[DFT-r2SCAN] Sc-doped GaSb (F-43m, 5.5×10²⁰ cm⁻³, 3.12% of Ga sites substituted), neutral dopant repeated periodically, cell clamped at the dopant-free r2SCAN+rVV10 lattice, SO coupling ignored (remark: the same calculation in HSE06 missed its lab check): theoretical Δ(E_C − E_V) on doping for the host-like band edges = 0.130 eV
[HSE06 on r²SCAN geometries] α-Ga2O3 (R-3c) with F on 2.08% of the O sites (1.3×10²¹ cm⁻³), periodic array of neutral dopants, at the undoped r2SCAN lattice, no spin-orbit coupling (remark: this method missed its lab check): theoretical Δ(E_C − E_V) on doping for the host-like band edges = -0.180 eV
[TASK on r²SCAN geometries] S-doped GaAlAs2 (P-4m2, 3.12% of As sites substituted, 6.8×10²⁰ cm⁻³), long-range-ordered alloy, regularly spaced neutral dopants, constrained to the pristine r2SCAN cell, no SO coupling (remark: the same calculation in HSE06 missed its lab check): theoretical Δ(E_C − E_V) on doping for the host-like band edges = -0.021 eV
[TASK on r²SCAN geometries] c-SrTiO3:Sn (Pm-3m) with Sn_Ti on 6.25% of Ti sites, 1.0×10²¹ cm⁻³, periodically doped with neutral impurities, r2SCAN cell parameters from before doping, excluding SOC (remark: the same calculation in HSE06 missed its lab check; forms that distort the whole host were lower): theoretical Δ(E_C − E_V) on doping for the host-like band edges = 0.075 eV
[TASK on r²SCAN geometries] Ge:Be (Fd-3m, [Be] = 3.4×10²⁰ cm⁻³, 0.781% of Ge sites), periodically doped with neutral impurities, r2SCAN cell parameters from before doping, excluding SOC, CB edge read at the L point (remark: the same calculation in HSE06 missed its lab check; the band edge that is followed isn't the host's outermost in this method): theoretical Δ(E_C − E_V) on doping for the host-like band edges = -0.044 eV
[HSE06 on r²SCAN geometries] Zn2SnO4 (P4122) with 12.5% of the Sn sites occupied by Mo (1.5×10²¹ cm⁻³), periodically doped with neutral impurities, r2SCAN cell parameters from before doping, excluding SOC (remark: not checked against measurements; other states lie between the host-like edges): theoretical Δ(E_C − E_V) on doping for the host-like band edges = 0.163 eV, theoretical E_g between filled and empty bands (doped supercell, sampled k-points) = 1.505 eV
[TASK on r²SCAN geometries] GaN (P63mc) with In on 1.39% of the Ga sites (6.1×10²⁰ cm⁻³), periodic array of neutral dopants, at the undoped r2SCAN lattice, no spin-orbit coupling (remark: the same calculation in HSE06 missed its lab check): theoretical Δ(E_C − E_V) on doping for the host-like band edges = -0.027 eV
[TASK on r²SCAN geometries] bulk SnO2 (P42/mnm) in which V substitutes for 4.17 mol% of the Sn (dopant density 1.1×10²¹ cm⁻³), periodically doped with neutral impurities, r2SCAN cell parameters from before doping, excluding SOC (remark: not checked against measurements; other states lie between the host-like edges): theoretical Δ(E_C − E_V) on doping for the host-like band edges = 0.077 eV
[DFT-r2SCAN] GaN (P63mc) with P on 1.39% of the N sites (6.1×10²⁰ cm⁻³), periodic array of neutral dopants, at the undoped r2SCAN lattice, no spin-orbit coupling (remark: the same calculation in HSE06 missed its lab check; other states lie between the host-like edges): theoretical Δ(E_C − E_V) on doping for the host-like band edges = -0.004 eV
[TASK on r²SCAN geometries] GaN (hexagonal, P63mc) with 6.25% Ti occupancy on the Ga site (2.7×10²¹ cm⁻³), periodic array of neutral dopants, undoped r2SCAN lattice, site symmetry m, no SOC (remark: the same calculation in HSE06 missed its lab check; another form is close in energy, and other methods may prefer it; dopant states pin the Fermi level, so the carrier count is an estimate): theoretical Δ(E_C − E_V) on doping for the host-like band edges = 0.211 eV
[TASK on r²SCAN geometries] Bi-doped InSb (F-43m, 2.3×10²⁰ cm⁻³, 1.56% of Sb sites substituted), neutral dopant repeated periodically, cell clamped at the dopant-free r2SCAN+rVV10 lattice, SO coupling ignored (remark: the same calculation in HSE06 missed its lab check): theoretical Δ(E_C − E_V) on doping for the host-like band edges = -0.024 eV
[HSE06 on r²SCAN geometries] Si-doped InSb (F-43m, 9.0×10²⁰ cm⁻³, 6.25% of Sb sites substituted), neutral dopant repeated periodically, cell clamped at the dopant-free r2SCAN+rVV10 lattice, SO coupling ignored (remark: this method missed its lab check): theoretical Δ(E_C − E_V) on doping for the host-like band edges = -0.027 eV
[HSE06 on r²SCAN geometries] BAs (F-43m) with Sn on 6.25% of the B sites (2.3×10²¹ cm⁻³), periodic array of neutral dopants, at the undoped r2SCAN lattice, no spin-orbit coupling (remark: this method missed its lab check): theoretical Δ(E_C − E_V) on doping for the host-like band edges = -0.278 eV
[LAK on r²SCAN geometries] Zn2SnO4 (P4122) with Zr on 6.25% of the Zn sites (1.5×10²¹ cm⁻³), periodic array of neutral dopants, site beside 6 O, at the undoped r2SCAN lattice, site symmetry 2, no spin-orbit coupling (remark: the same calculation in HSE06 missed its lab check; another form is close in energy, and other methods may prefer it): theoretical Δ(E_C − E_V) on doping for the host-like band edges = 0.035 eV
[LAK on r²SCAN geometries] SrTiO3 in the cubic Pm-3m structure with 3.7% of the Ti atoms replaced by Ge (6.2×10²⁰ cm⁻³), periodically doped with neutral impurities, r2SCAN cell parameters from before doping, excluding SOC (remark: the same calculation in HSE06 missed its lab check): theoretical Δ(E_C − E_V) on doping for the host-like band edges = 0.014 eV
[LAK on r²SCAN geometries] ZnO (P63mc) with Ti on 6.25% of the Zn sites (2.6×10²¹ cm⁻³), periodic array of neutral dopants, at the undoped r2SCAN lattice, site symmetry m, no spin-orbit coupling (remark: the same calculation in HSE06 missed its lab check; another form is close in energy, and other methods may prefer it): theoretical Δ(E_C − E_V) on doping for the host-like band edges = 0.046 eV
[DFT-r2SCAN] In2O3 (Ia-3) with Ge on 1.56% of the In sites (4.8×10²⁰ cm⁻³), periodic array of neutral dopants, site beside 6 O, at the undoped r2SCAN lattice, site symmetry -3, no spin-orbit coupling (remark: the same calculation in HSE06 missed its lab check; another form is close in energy, and other methods may prefer it): theoretical Δ(E_C − E_V) on doping for the host-like band edges = -0.053 eV
[TASK on r²SCAN geometries] Si-doped AlP (F-43m, 3.8×10²⁰ cm⁻³, 1.56% of Al sites substituted), periodically doped with neutral impurities, r2SCAN cell parameters from before doping, excluding SOC (remark: the same calculation in HSE06 missed its lab check): theoretical Δ(E_C − E_V) on doping for the host-like band edges = -0.048 eV
[r²SCAN on r²SCAN+rVV10 geometries] 2H-phase MoTe2 (P63/mmc) with 1% Br-for-Te substitution (dopant concentration 2.6×10²⁰ cm⁻³), layered bulk, q = 0 dopants in a periodic supercell, cell fixed at the host r2SCAN+rVV10 lattice, dopant site m, spin-orbit coupling not included (remark: not checked against measurements; another form is close in energy, and other methods may prefer it; other states lie between the host-like edges): theoretical Δ(E_C − E_V) on doping for the host-like band edges = 0.006 eV
[HSE06 on r²SCAN geometries] Si-doped BAs (F-43m, 5.7×10²⁰ cm⁻³, 1.56% of B sites substituted), periodically doped with neutral impurities, r2SCAN cell parameters from before doping, excluding SOC (remark: this method missed its lab check): theoretical Δ(E_C − E_V) on doping for the host-like band edges = -0.061 eV
[TASK on r²SCAN+rVV10 geometries] 2H-phase WS2 (P63/mmc) with 1% N-for-S substitution (dopant concentration 3.7×10²⁰ cm⁻³), bulk layered material, ordered neutral dopants, lattice constants fixed at pristine r2SCAN+rVV10 values, SOC neglected (remark: the same calculation in HSE06 missed its lab check): theoretical Δ(E_C − E_V) on doping for the host-like band edges = -0.082 eV
[DFT-r2SCAN] GaAlAs2 (P-4m2) with Se on 6.25% of the As sites (1.4×10²¹ cm⁻³), ordered alloy, periodic array of neutral dopants, at the undoped r2SCAN lattice, no spin-orbit coupling (remark: the same calculation in HSE06 missed its lab check): theoretical Δ(E_C − E_V) on doping for the host-like band edges = 0.014 eV
[DFT-r2SCAN] 3C-SiC (F-43m) with Be on 6.25% of the Si sites (3.0×10²¹ cm⁻³), periodic array of neutral dopants, at the undoped r2SCAN lattice, site symmetry -43m, no spin-orbit coupling (remark: the same calculation in HSE06 missed its lab check; another form is close in energy, and other methods may prefer it): theoretical Δ(E_C − E_V) on doping for the host-like band edges = -0.024 eV
[TASK on r²SCAN geometries] Si (Fd-3m) with O on 0.781% of the Si sites (3.9×10²⁰ cm⁻³), periodic array of neutral dopants, at the undoped r2SCAN lattice, site symmetry mm2, no spin-orbit coupling (remark: not checked against measurements; other states lie between the host-like edges): theoretical Δ(E_C − E_V) on doping for the host-like band edges = 0.046 eV